r2SCAN+rVV10 run on FeGeO3 in Pmma, at the lattice parameters of CuGeO3 finished: magnetic moment per atom = 0.80 μB per atom
r²SCAN run on SrMn2Sb2 in P-3m1 (remark: not the ground state; doubtful: it relaxed to a cell whose proportions differ from the given one's by over 8%) finished: magnetic moment per atom = 1.98 μB per atom
rev-vdW-DF2 run on Mg3Pt6CoNi2 in C2/m finished: magnetic moment per atom = 0.30 μB per atom
GGA-PBEsol run on FePt3 in I4/mmm finished: magnetic moment per atom = 0.94 μB per atom; vs measured: FePt3 (disordered fcc, Fm-3m): saturation moment per atom = 1 μB (disordered by cold working, low temperature)
LDA+U run on Sr2Mn2OTe2F2 in I4/mmm, under uniaxial strain of -0.5% in the [110] direction finished: magnetic moment per atom = 0.00 μB per atom
r2SCAN+rVV10 run on Cu2MnSbS4 in I-42m finished: magnetic moment per atom = 0.51 μB per atom
r2SCAN+SOC run on Ca2VO4 in I4/mmm finished: magnetic moment per atom = 0.14 μB per atom
SCAN run on Ba2TiMnSe6 in P-3m1, +0.75% (0001) biaxial strain (remark: not the ground state) finished: magnetic moment per atom = 0.30 μB per atom
LAK run on SrVO2 in R-3m, at the lattice parameters of CaVO2 finished: magnetic moment per atom = 0.75 μB per atom
LDA run on FeRuIr6 in Cmmm (remark: not the ground state) finished: magnetic moment per atom = 0.20 μB per atom
HSE run on LaMn2GeSi in I4mm finished: magnetic moment per atom = 1.66 μB per atom
r2SCAN+rVV10 run on elpasolite Cs2KCuF6, (111)-plane biaxial strain: -2.4%, cell clamped out of plane finished: magnetic moment per atom = 0.20 μB per atom
r²SCAN run on VAu4 in I4/m (remark: not the ground state) finished: magnetic moment per atom = 0.44 μB per atom; vs measured: saturation moment per atom = 0.2 μB (approximate, one of several experimental values)
MS0 run on Pt3Ni2Au in P4/mmm finished: magnetic moment per atom = 0.49 μB per atom
GGA-PBEsol run on Zr3MnO in Pm-3m finished: magnetic moment per atom = 0.52 μB per atom
r²SCAN run on Ta3Fe3Ni3AlGa2 in Imm2 finished: magnetic moment per atom = 0.50 μB per atom
optB88-vdW+U run on SrCo3O4 in P4/mmm finished: magnetic moment per atom = 1.12 μB per atom
PBEsol+SOC run on Ba2SrRuO6 in I4/m, -1.5% (001) biaxial strain (remark: not the ground state) finished: magnetic moment per atom = 0.20 μB per atom
r²SCAN run on Fe2Co2Al in R-3m finished: magnetic moment per atom = 1.70 μB per atom
r²SCAN run on HfNi3 in Pm-3m, at the lattice parameters of HfIr3 finished: magnetic moment per atom = 0.00 μB per atom
r²SCAN run on Ni3PdAg in C2/c finished: magnetic moment per atom = 0.50 μB per atom
r²SCAN run on Co3Ag2Ru3 in P3m1 (remark: not the ground state) finished: magnetic moment per atom = 0.88 μB per atom
r2SCAN+D3(BJ) run on TiVS4 in P2/m finished: magnetic moment per atom = 0.17 μB per atom
AM05 run on Ti4MoCu3 in P4/mmm finished: magnetic moment per atom = 0.04 μB per atom
LDA run on γ′-Ni3Al in Pm-3m finished: magnetic moment per atom = 0.12 μB per atom; vs measured: saturation moment per atom = 0.0575 μB (L12)
r²SCAN run on MnPt2 in Immm, at the lattice parameters of VPt2 finished: magnetic moment per atom = 1.35 μB per atom
r²SCAN run on FeCoGe4 in Cmmm finished: magnetic moment per atom = 0.17 μB per atom
MVS run on PtNi3O6 in R3, +3% biaxial strain in the (0001) plane, other dimensions held finished: magnetic moment per atom = 0.00 μB per atom
r²SCAN run on Co8AgPd in C2/m finished: magnetic moment per atom = 1.55 μB per atom
PBEsol+U+SOC run on CaMn2P2 in P-3m1 finished: magnetic moment per atom = 0.67 μB per atom
vdW-DF-C09 run on NiCu2Pt in P4/mmm, at the lattice parameters of NiCu2In finished: magnetic moment per atom = 0.08 μB per atom
SOGGA run on NbAg2Cu in P4/mmm, at the lattice parameters of NbRu2Cu (remark: doubtful: a missing or small moment may come from starting with too little spin, or none) finished: magnetic moment per atom = 0.00 μB per atom